{"compound": "rhombohedral europium(II) carbonate", "space_group": "R3m", "system": "under 6 GPa pressure", "method": "DFT-PBE", "change in volume [%]": -9.936}
{"compound": "hexagonal AuGaO₂", "space_group": "P6₃/mmc", "system": "lattice fixed to that of AgGaO₂", "method": "PW91", "remark": "doubtful", "density of states within about 0.2 eV of the Fermi level [states/eV per atom]": 0.054}
{"compound": "tetragonal BaPbHf₂O₆", "space_group": "P4/mmm", "system": "-0.8% (001) biaxial strain", "method": "DFT (r2SCAN)", "lattice constant a [Å]": 5.828, "lattice constant c [Å]": 4.174, "density [g/cm³]": 9.341, "mean distance to the nearest neighbour [Å]": 2.236, "shortest distance from Ba to its first shell of neighbours [Å]": 2.914, "longest distance from Ba to its first shell of neighbours [Å]": 2.933}
{"compound": "tetragonal Pb₂HfTiO₆", "space_group": "P4mm", "method": "DFT-PBEsol", "elastic constant C13 [GPa]": 88.76, "elastic constant C33 [GPa]": 149.0, "elastic constant C44 [GPa]": 33.45, "Poisson's ratio (Hill average)": 0.321, "longitudinal speed of sound in a polycrystal [km/s]": 4.669, "transverse speed of sound in a polycrystal [km/s]": 2.397}
{"compound": "trigonal In₂GaSb₃", "space_group": "P3m1", "method": "DFT-PBEsol", "lattice constant a [Å]": 4.517, "lattice constant c [Å]": 11.08, "density [g/cm³]": 5.637, "mean distance to the nearest neighbour [Å]": 2.735, "shortest distance from Sb to its first shell of neighbours [Å]": 2.652, "longest distance from Sb to its first shell of neighbours [Å]": 2.823}
{"compound": "trigonal CdHgZn₂Se₄", "space_group": "P3m1", "system": "lattice fixed to that of CdHgZn₂S₄", "method": "DFT (LDA)", "mean electron effective mass [m_e]": 0.06}
{"compound": "cubic Sr₂GaSbO₆", "space_group": "Fm3̄m", "method": "DFT-PBE", "volume [Å³/atom]": 13.0}
{"compound": "tetragonal MgZn₄O₅", "space_group": "I4̄m2", "system": "under uniaxial strain of -1.5% in the [001] direction", "method": "rigid-ion Morse (force field)", "volume [Å³/atom]": 11.7}
{"compound": "hexagonal WOSe", "space_group": "P6̄m2", "system": "under uniaxial strain of -4.5% in the [0001] direction", "method": "rev-vdW-DF2", "remark": "without LO-TO splitting", "highest zone-center phonon frequency [cm-1]": 674}
{"compound": "2H delafossite copper indium oxide", "system": "+3.6% (0001) biaxial strain", "method": "PET-OMAD-S+D3(BJ) (machine-learned potential)", "energy relative to the unstrained cell [meV/atom]": 20.13, "mean in-plane stress, positive in tension [GPa]": 6.321}
{"compound": "rutile germanium dioxide", "space_group": "P4₂/mnm", "method": "DFT (LDA)", "calculated band gap [eV]": 1.89, "observed": "band gap 4.68 eV (rutile)"}
{"compound": "monoclinic HfTi₃Si₄", "space_group": "P2₁/m", "method": "WC", "density of states within about 0.4 eV of the Fermi level [states/eV per atom]": 0.395}
{"compound": "MoVSeTe3", "space_group": "P3m1", "method": "DFT-PBE", "remark": "doubtful", "density of states within about 0.2 eV of the Fermi level [states/eV per atom]": 0.170, "spin polarisation near the Fermi level [%]": -35.70}
{"compound": "trigonal CrTiHfN₃", "space_group": "P3m1", "system": "+1% (0001) biaxial strain", "method": "DFT-PBEsol", "density of states within about 0.2 eV of the Fermi level [states/eV per atom]": 0.416, "spin polarisation near the Fermi level [%]": 9.61, "largest spin moment on one atom [μB]": 2.411}
{"compound": "In5Ga3Se5S3", "space_group": "Pm", "system": "+3% biaxial strain in the (001) plane, other dimensions held", "method": "SevenNet-0+D3(BJ) (machine-learned potential)", "energy relative to the unstrained cell [meV/atom]": 14.71, "mean in-plane stress, positive in tension [GPa]": 2.704}
{"compound": "orthorhombic CoFePt₂Ni₄", "space_group": "Pmmm", "system": "-0.8% (001) biaxial strain", "method": "DFT (LDA)", "lattice constant a [Å]": 3.552, "lattice constant b [Å]": 3.559, "lattice constant c [Å]": 7.219, "density [g/cm³]": 13.46, "mean distance to the nearest neighbour [Å]": 2.514, "shortest distance from Co to its first shell of neighbours [Å]": 2.514}
{"compound": "NaLiCl2", "space_group": "P4/mmm", "method": "TPSS", "formation energy [eV/atom]": -1.82}
{"compound": "hexagonal Zr₆GaSn", "space_group": "P6̄m2", "method": "PET-OMat-S (machine-learned potential)", "bulk modulus [GPa]": 96}
{"compound": "Pb2SnTiO6", "space_group": "I4mm", "method": "DFT-PBE", "hole mass (harmonic mean over directions) [m_e]": 0.733, "elastic constant C11 [GPa]": 202.0, "elastic constant C12 [GPa]": 44.89, "elastic constant C13 [GPa]": 46.49, "elastic constant C33 [GPa]": 50.99}
{"compound": "tetragonal Sr₂BiTaO₆", "space_group": "P4/mmm", "method": "DFT-PBE", "volume [Å³/atom]": 15.7}
{"compound": "tetragonal Sr₂RuPbO₆", "space_group": "I4/m", "method": "DFT-PBE", "density [g/cm³]": 6.642, "mean distance to the nearest neighbour [Å]": 2.131, "lattice constant a [Å]": 5.797, "lattice constant c [Å]": 8.622, "mean distance from the Pb site to its 6 nearest neighbours [Å]": 2.321}
{"compound": "hexagonal diamond Sn", "space_group": "P63/mmc", "system": "-3% biaxial strain in the (11-20) plane", "method": "PET-OMat-S (machine-learned potential)", "energy relative to the unstrained cell [meV/atom]": 15.37, "mean in-plane stress, positive in tension [GPa]": -2.141}
{"compound": "rhombohedral Sr₃VMnO₈", "space_group": "R3m", "system": "+3% (0001) biaxial strain", "method": "PBEsol+U", "net magnetic moment [μB/atom]": 0.15}
{"compound": "orthorhombic TiNbGe₂", "space_group": "Cmmm", "system": "-1% (001) biaxial strain", "method": "DFT (r2SCAN)", "longest distance from Ge to its first shell of neighbours [Å]": 3.062, "strain normal to the (001) plane [%]": 0.938}
{"compound": "orthorhombic Sn₄SSe₃", "space_group": "Pmmm", "system": "lattice fixed to that of Cd₄SSe₃", "method": "DFT-PBEsol", "mean distance to the nearest neighbour [Å]": 2.766, "mean distance from the Sn site to its 6 nearest neighbours [Å]": 2.786}
{"compound": "monoclinic CaGa₄O₇", "space_group": "C2/c", "system": "under uniaxial strain of -3% in the [001] direction", "method": "DFT-PBE", "longest distance from Ga to its first shell of neighbours [Å]": 1.910, "mean transverse strain [%]": 0.873}
{"compound": "YSc2N3", "space_group": "P-3m1", "system": "+1% biaxial strain in the (0001) plane, other dimensions held", "method": "LDA (VWN)", "calculated band gap [eV]": 0.00}
{"compound": "trigonal Zn₂SeS", "space_group": "P3m1", "method": "DFT (r2SCAN)", "volume [Å³/atom]": 21.1}
{"compound": "Li6ZnO4", "space_group": "P42/nmc", "system": "+1% biaxial strain in the (001) plane", "method": "DFT-PBE", "strain normal to the (001) plane [%]": -0.484}
{"compound": "orthorhombic BaSrZr₂O₆", "space_group": "Amm2", "system": "+0.8% (100) biaxial strain", "method": "DFT-PBE", "longest distance from O to its first shell of neighbours [Å]": 2.159, "strain normal to the (100) plane [%]": -0.426}
{"compound": "trigonal SrGaGeH", "space_group": "P3m1", "method": "DFT-PBE", "remark": "without LO-TO splitting", "highest zone-center phonon frequency [cm-1]": 1093}
{"compound": "monoclinic Pb₂Ge₂C", "space_group": "Cm", "method": "DFT (r2SCAN)", "formation energy [eV/atom]": 0.56}